compound; space group; functional; remark; result
ZrTa2W3; P2/m, #10; MACE-MPA-0 (machine-learned potential); without LO-TO splitting; highest Γ-point phonon frequency 187 cm-1
Ta2CO; P4/mmm, #123; LDA; -; near-Fermi-level density of states (DOS, window half-width ≈ 0.4 eV) 0.484 states/eV per atom